DFT results

Q: What does r²SCAN give for a neutral Y vacancy (site 1 of 2) in Y6ZnSe5 in C2/m (36-atom cell)?
A: The mean outward shift of the defect site's first shell of neighbours is 0.009 Å and the largest shift of a host atom is 0.148 Å.

Task: estimate the rVV10 result for a neutral Sn vacancy in SnSCNF in Pnma (40-atom cell).
Answer: mean outward shift of the defect site's first shell of neighbours 0.154 Å and largest shift of a host atom 0.571 Å

Q: What does r²SCAN give for a neutral P-on-Se antisite defect in orthorhombic La₃PSe₂ in Immm (simulation box of 30 atoms)?
A: The mean outward shift of the defect site's first shell of neighbours is -0.089 Å and the largest shift of a host atom is 0.098 Å.

Q: What does r²SCAN give for a neutral Pd-on-Mg antisite in MgY3Pd4 in P4/mmm (32-atom cell)?
A: The mean outward shift of the defect site's first shell of neighbours is 0.091 Å and the largest shift of a host atom is 0.156 Å.